DFT results

Crystal; System; Method; Remark; Hf 4f7/2 BE shift from the substrate signal [eV]
surface-hydroxylated m-HfO2(-111) (2.3 OH_t and 2.3 OH_br per nm²); "surface Hf atom (bonded to 7 O, and to N of the adsorbate; 1.9 Å below the adsorbate-free surface's top heavy atom) beside reacted W(NtBu)2(NMe2)2 (turned into C12H31N4OW (with OH from the slab, on Hf and O)), coverage 0.57 per nm²"; HSE06 ΔSCF on r²SCAN+rVV10 geometries; "its lab check passed, but had no case like this; other products may be lower; less sure for a transition metal in a compound"; 0.17